Simulation summary

When Al_{Hf}-Ti_{Hf} in hafnium(IV) oxide [Pca2_1] (in its lowest form at each charge) is calculated with DD-r²SCAN (remark: not checked against measurements), the lowest principal value of the elastic dipole (positive if it expands the crystal) (charge -1, Fermi level at the valence band top) is -16.6 eV, the middle principal value of the elastic dipole (positive if it expands the crystal) (charge -1, Fermi level at the valence band top) is -5.7 eV and the highest principal value of the elastic dipole (positive if it expands the crystal) (charge -1, Fermi level at the valence band top) is -0.3 eV.

We ran HSE06 on Ca_{Al}-Hf_{Al} in alpha-aluminum(III) oxide [R-3c] (in its lowest form at each charge) (remark: not checked against measurements) and found that its lowest principal value of the elastic dipole (positive if it expands the crystal) (charge 0) is 27.7 eV, its middle principal value of the elastic dipole (positive if it expands the crystal) (charge 0) is 40.2 eV and its highest principal value of the elastic dipole (positive if it expands the crystal) (charge 0) is 40.2 eV.